Simulation summary

With r2SCAN, we obtain for CaSc₅ (space group Cm) a bulk modulus of 46 GPa.

With r²SCAN+rVV10, we obtain for Ba₂BS₆ (space group P2₁/c) a bulk modulus of 32 GPa.

Calculations on Sc₃Ni₂CuAl₃ (space group P-62m) with r2SCAN yield a bulk modulus of 114 GPa.

With r²SCAN+rVV10, we obtain for La₃SiBr₃ (space group I4₁32) a bulk modulus of 35 GPa.

Calculations on ordered Mo₃Ge₀.₇₅Si₀.₂₅ (space group Pmmm) with r2SCAN yield a bulk modulus of 256 GPa.

Calculations on Sr₂FeAuO₆ (space group C2/m) with r²SCAN+U yield a bulk modulus of 160 GPa.

With r²SCAN+U, we obtain for MnV₂SbO₈ (space group Cmmm) a bulk modulus of 232 GPa.

With r2SCAN, we obtain for Y₃Pt₂Au (space group P4/mmm) a bulk modulus of 111 GPa.

With r2SCAN, we obtain for LaYRuCu (space group F-43m) a bulk modulus of 86 GPa.

With r2SCAN, we obtain for Y₈P₄Se₃ (space group C2/m) a bulk modulus of 80 GPa.

With r2SCAN, we obtain for Nb₆WGa (space group Pm-3) a bulk modulus of 190 GPa.

Calculations on BaP₂ (space group P2₁/c) with r²SCAN+rVV10 yield a bulk modulus of 42 GPa.

Calculations on Ca₂InSn₂ (space group P4/mbm) with r2SCAN yield a bulk modulus of 42 GPa.

With r2SCAN, we obtain for CaHfF6 (space group Fm-3m) a bulk modulus of 62 GPa.

With r2SCAN, we obtain for Mn₂Ni₃Pd₃ (space group Pmmm) a bulk modulus of 171 GPa.

Calculations on LaYMg₂Au₄ (space group R-3m) with r2SCAN yield a bulk modulus of 79 GPa.

With r2SCAN, we obtain for ZrIr₆Al₅ (space group Cmmm) a bulk modulus of 239 GPa.

With r²SCAN+rVV10, we obtain for InSn₂Te₃ (space group P-3m1) a bulk modulus of 47 GPa.

With r²SCAN+rVV10, we obtain for W2SeS3 (space group P-6m2) a bulk modulus of 58 GPa.

Calculations on CaLa₂CoSn (space group P4/mmm) with r2SCAN yield a bulk modulus of 48 GPa.

Calculations on ZrIrBi (space group F-43m) with r2SCAN yield a bulk modulus of 146 GPa.

Calculations on Co₂B₂O₅ (space group P-1) with r²SCAN+U yield a bulk modulus of 141 GPa.

Calculations on Ba₃Fe₂O₇ (space group I4/mmm) with r²SCAN+U yield a bulk modulus of 115 GPa.

Calculations on BaIr₂PdGa₄ (space group R-3m) with r2SCAN yield a bulk modulus of 94 GPa.

Calculations on C₁₄H₁₄CdN₆O₃S₂ (space group C2/c) with r²SCAN+rVV10 yield a bulk modulus of 19 GPa.

With r2SCAN, we obtain for Na₂PdO₃ (space group C2/m) a bulk modulus of 107 GPa.

Calculations on Nb₄GeC₃ (space group P6₃/mmc) with r2SCAN yield a bulk modulus of 238 GPa.

Calculations on monoclinic Gd₂SiO₅ with r2SCAN yield a bulk modulus of 137 GPa.

Calculations on Be2(BO3)F (space group R-3c) with r2SCAN yield a bulk modulus of 132 GPa.

With r²SCAN+rVV10, we obtain for TiS₂ (space group R-3m) a bulk modulus of 40 GPa. Experimentally, TiS2 (P-3m1) has a bulk modulus of 45.9 GPa.

With r2SCAN, we obtain for MgZr₂TiN (space group P4/mmm) a bulk modulus of 135 GPa.

Calculations on Mg₃In₂S₆ (space group P3m1) with r²SCAN+rVV10 yield a bulk modulus of 65 GPa.